Computed values

Calculations on hexagonal Al1 Lu3 Ni8 (P6_3/mmc) with DFT-r2SCAN yield an Al 3p electron count per atom (filled states) of 2.5 and an occupied Al 3p band center relative to the Fermi level of -3.64 eV.